DFT results

crystal & space group & system & method & formation energy [eV] \\
\hline
GaSiTh & I-4m2 & neutral Si-on-Ga antisite (Si_Ga), pure-element reservoirs, 30-atom supercell & r2SCAN & 0.1 \\
NbSe2Te2W & P-6m2 & neutral Cu at an interstitial site (Cu_i), pure-element reservoirs, 24-atom supercell & rev-vdW-DF2 & 0.1 \\
O3-NaO2Rh & - & neutral Na monovacancy (V_Na), 28-atom supercell at -3% equibiaxial strain parallel to (0001), pure elements as reservoirs & SevenNet-l3i5 (machine-learned potential) & 1.5 \\
Pb3SSeTe & P3m1 & neutral Cu interstitial, 24-atom cell, from the pure elements & PBEsol & 1.0 \\